With PBE, we obtain for Sn₂CuAu (Pnnm) (remark: doubtful: it includes the strain energy of another functional's geometry) an enthalpy of formation of -0.10 eV per atom. With PET-OMAD-S (machine-learned potential), we obtain for TaHfC₂ (R3m) an enthalpy of formation of -0.19 eV per atom.